Calculated properties

When EuMn<sub>4</sub>P<sub>12</sub> in Im-3 is calculated with PBE+U, the unit-cell parameter a is 7.966 Å.